Crystal; Symmetry; Functional; Energy measured from that of the P3m1 ordering with an unlike-pair fraction of 17% [meV per atom]
ordered Mg0.5Zn0.5O; R3m, rhombohedral; MACE-MPA-0 (machine-learned potential); -8.149